Computed values

triclinic NbSeBr (P-1)
functional: r2SCAN meta-GGA
density: 5.46 g/cm³
energy above competing phases: 27 meV/atom
cohesive energy: 4.50 eV/atom

monoclinic tungsten telluride (C2/m)
functional: r2SCAN+rVV10
density: 9.21 g/cm³
energy above competing phases: -70 meV/atom
cohesive energy: 4.58 eV/atom
states at Fermi level: 0.15 per eV per atom
experiment: WTe2 (orthorhombic, Pmn21): density 9.43 g/cm³ (298 K)

orthorhombic lithium aluminum disulfide (Pna21)
functional: r2SCAN+rVV10
density: 2.07 g/cm³
cohesive energy: 4.35 eV/atom

Be6C16N3 (Cmmm), no spin
functional: r2SCAN meta-GGA
density: 2.46 g/cm³
cohesive energy: 6.38 eV/atom
states at Fermi level: 0.054 per eV per atom

tetragonal gadolinium oxide hydroxide (P-421m)
functional: r2SCAN meta-GGA
density: 7.16 g/cm³
energy above competing phases: -31 meV/atom
cohesive energy: 5.80 eV/atom

trigonal AlGeSbO6 (P312)
functional: r2SCAN meta-GGA
density: 6.07 g/cm³
energy above competing phases: 164 meV/atom
cohesive energy: 5.00 eV/atom

Bi2InS4Cl (C2/m)
functional: r2SCAN+rVV10
density: 6.22 g/cm³
energy above competing phases: -18 meV/atom
cohesive energy: 3.37 eV/atom

monoclinic Na2LiTaO4 (C2/c)
functional: GGA-PBE
density: 5.43 g/cm³
energy above competing phases: 1 meV/atom
cohesive energy: 5.41 eV/atom

monoclinic Cu2Ni3O8 (C2/m)
functional: r2SCAN+U
density: 5.31 g/cm³
states at Fermi level: 0.186 per eV per atom

tetragonal Li2CaAu4 (I4/mmm)
functional: r2SCAN meta-GGA
density: 10.77 g/cm³
energy above competing phases: 4 meV/atom
cohesive energy: 3.33 eV/atom
states at Fermi level: 0.26 per eV per atom

orthorhombic C2SbH7 (Pmn21)
functional: r2SCAN+D4
density: 2.07 g/cm³
energy above competing phases: 186 meV/atom

orthorhombic Eu(OCN)2 (Fdd2)
functional: r2SCAN meta-GGA
density: 3.92 g/cm³
energy above competing phases: 116 meV/atom
cohesive energy: 5.88 eV/atom

cubic FePtSb (F-43m)
functional: r2SCAN meta-GGA
density: 10.63 g/cm³
energy above competing phases: 163 meV/atom
cohesive energy: 4.53 eV/atom

orthorhombic Li2FeN2 (Ibam)
functional: r2SCAN meta-GGA
density: 3.21 g/cm³
energy above competing phases: 37 meV/atom
cohesive energy: 3.91 eV/atom

hexagonal MnPtBe (P-62m)
functional: r2SCAN meta-GGA
density: 11.23 g/cm³
energy above competing phases: 38 meV/atom
cohesive energy: 4.83 eV/atom
states at Fermi level: 0.35 per eV per atom

rhombohedral RbMoO2 (R-3m)
functional: r2SCAN+U
density: 5.99 g/cm³
energy above competing phases: 79 meV/atom

tetragonal manganese(IV) fluoride (I4/mmm)
functional: GGA-PBE
density: 2.98 g/cm³
energy above competing phases: 97 meV/atom
cohesive energy: 3.87 eV/atom
states at Fermi level: 0.73 per eV per atom

tetragonal BiFeO4 (I41md)
functional: r2SCAN+U
density: 7.49 g/cm³
energy above competing phases: 43 meV/atom

CoV2O4 (I41/amd)
functional: r2SCAN+U
density: 4.99 g/cm³
energy above competing phases: -51 meV/atom
experiment: CoV2O4 (spinel, Fd-3m): density 5.02 g/cm³ (X-ray density)

trigonal Bi2Sn2Te2S3 (P-3m1)
functional: r2SCAN+rVV10
density: 6.53 g/cm³
energy above competing phases: 45 meV/atom
cohesive energy: 3.29 eV/atom

hexagonal PrBeB (P63/mmc)
functional: GGA-PBE
density: 5.61 g/cm³
states at Fermi level: 0.90 per eV per atom

tetragonal RhCd2 (P4/mmm)
functional: r2SCAN meta-GGA
density: 8.76 g/cm³
energy above competing phases: -65 meV/atom
states at Fermi level: 0.30 per eV per atom

hexagonal LiPbF3 (P63)
functional: r2SCAN+rVV10
density: 7.37 g/cm³
energy above competing phases: 32 meV/atom
cohesive energy: 4.28 eV/atom

rhombohedral Tl3BiTe3 (R3m)
functional: r2SCAN+rVV10
density: 8.06 g/cm³
energy above competing phases: 97 meV/atom
cohesive energy: 2.70 eV/atom